| compound | symmetry | system | theory | remark | result |
|---|---|---|---|---|---|
| 4H-silicon carbide | - | Vac_Si-F_C complex, hk configuration, C(h) and Si(k) sites, total magnetic moment 1 μ_B for q = 0 and 0 μ_B for q = -1 | DD-r2SCAN + one-dimensional multiphonon theory with HSE06 coupling | from an extrapolated curve; other routes probably dominate; such values missed their lab check badly, and real capture can be far faster | direct nonradiative multiphonon hole capture cross section at T = 300 K, initial charge state -1 4.5e-24 cm² |
| bare Ru(0001) vs. a-SiO2 (4.1 OH/nm²) | - | initial uptake of tricarbonyl(1,3-cyclohexadiene)ruthenium after the inhibitor acetylacetone (enol) (100 Pa; a layer with a one-molecule gap in each cell wherever it stays), precursor pressure of 10 Pa | transition-state theory on r2SCAN+rVV10 (no better than guessing on published processes) | this method missed its lab check on sticking probabilities; first steps on ideal surfaces, not a film's selectivity; one patch of a glass that a learned potential made; the limits are for a further step that takes 1 s or no time; the slab has a lower form; this approach missed its lab check on selectivity; uptake on Ru(0001) may be too high; uptake on SiO2 may be too low | lower limit of the common logarithm of the Ru(0001)-to-SiO2 uptake-rate ratio at 150 °C 4.6; lower limit of the common logarithm of the Ru(0001)-to-SiO2 uptake-rate ratio at 250 °C 4.8; lower limit of the common logarithm of the Ru(0001)-to-SiO2 uptake-rate ratio at 350 °C 4.9; upper bound of log_10(r_Ru(0001)/r_SiO2), r = uptake rate, at 150 °C 12.4; upper bound of log_10(r_Ru(0001)/r_SiO2), r = uptake rate, at 250 °C 13.5; upper bound of log_10(r_Ru(0001)/r_SiO2), r = uptake rate, at 350 °C 12.0 |
| CuAl | C2/m, #12 | Vac_Al center, site with mult. 2, site symm. 2/m, unit cell with beta = 125° | r2SCAN + dilute-defect thermodynamics | this method missed its lab check on diffusion in compounds | apparent defect formation energy at 300 °C, stoichiometric composition 1.00 eV; E_f^eff (300 °C, 0.2 at.% excess Al) 1.26 eV; E_f^eff (300 °C, 0.2 at.% excess Cu) 0.78 eV |
| native copper oxide modeled as Cu2O(100) with 5.6 bridging OH nm⁻² | - | reaction OH* + AcOH → OAc* + H2O (AcOH = acetic acid), 1.43 nm² supercell | r2SCAN+rVV10 | - | transition-state Bader charge of the reacting H atom 0.65 e |
| loss of neutral OAc on electron ionization of gas-phase Pt(OAc) to leave Pt⁺ and 2 free electrons | - | - | PBE0-D3(BJ)//ωB97X-D3(BJ) | not checked against measurements; includes a large, rough spin-orbit shift | reaction threshold energy from thermochemistry at 0 K 11.82 eV |
| P21/c ZrO2 with 3.12% of the cations replaced by Ga and 3.12% by Nb | - | stress-free, Zr30GaNbO64 SQS supercell, one configuration | r2SCAN+rVV10 | - | mean Z* of Ga 3.72 e; mean Z* of Zr 5.31 e; mean Z* of Nb 6.22 e; mean Z* of O -2.64 e |
| amorphous GaZnO_x (Ga/Zn = 1/5) | - | O atom (bonded to 1 Ga and 3 Zn; 2.84 Å from the defect) at an O vacancy (charge 0; the missing O was bonded to 1 Ga and 3 Zn; nearest metals Zn at 1.3 Å, Zn at 1.6 Å, Zn at 1.8 Å, Ga at 2.3 Å and Zn at 3.3 Å) | HSE06 on r2SCAN geometries | such values missed their lab check; a learned potential made the glass; the sign means little, as η is near 1 | ¹⁷O NMR quadrupolar coupling parameter C_Q -3.48 MHz |
| amorphous HfO2 surface with an OH density of 6.7 nm⁻² | - | tetrakis(dimethylamido)hafnium adsorbed on a full inhibitor layer of benzenethiol (bound by PhSH + OH* → C6H5S* + H2O; 4.2 per nm²), less one molecule per cell,, 1.19 nm² supercell | r2SCAN+rVV10 | one patch of a glass that a learned potential made | closest approach of the molecule's H to any inhibitor S atom 2.82 Å; h(Hf) of the precursor above the uppermost heavy atom of the unperturbed layer 1.0 Å; net Bader charge on the adsorbed molecule 0.00 e |
| gas-phase dissociative ionization e⁻ + BMe2(NMe3) → BMe(NMe3)⁺ + CH3 + 2 e⁻ | - | - | r2SCAN-D4//ωB97X-D3(BJ) | not checked against measurements | reaction threshold energy from thermochemistry at 0 K 8.75 eV |
| HZO (HfZrO4) | P2_1, #4 | Si_O center, ordered alloy, lattice site 2a, coordination shell Zr ×2, Hf ×1, O ×1 at avg. 2.21 Å | HSE06 | - | highest thermodynamically stable charge state 6 e; lowest stable defect charge state -2 e |
| gaseous YH(NHMe)2 | - | name: hydridobis(methylamido)yttrium | ωB97X-D3(BJ) | - | center-to-ligand Y-H separation 2.038 Å; center-to-ligand Y-N separation 2.131 Å; H-Y-N bond angle 119 degrees; nitrogen–yttrium–nitrogen angle 122 degrees |
| the reaction TaNF* → TaN* + F* on N-terminated ε-TaN(10-11) | - | - | harmonic transition-state theory on rev-vdW-DF2 | this method missed its lab check on barriers | log10(kf/s⁻¹) at 200 °C 2.3; log10(kf/s⁻¹) at 300 °C 4.1; log10(kf/s⁻¹) at 400 °C 5.3; common logarithm of the rate constant of the back reaction in s⁻¹ per site, at 300 °C and unit coverages 6.9 |